formula & symmetry & theory & result \\
\hline
Fe2Co4AlSi & No. 129 & PBEsol & mean density of states in a window of roughly ±0.4 eV centred on E_F 0.852 states/eV per atom; spin polarization near the Fermi level -54.90 %; max. atomic spin moment m_s 2.737 μ_B \\
Zr4Ag3Pd5Sn4 & No. 215 & HSE06 & mean density of states in a window of roughly ±0.4 eV centred on E_F 0.262 states/eV per atom \\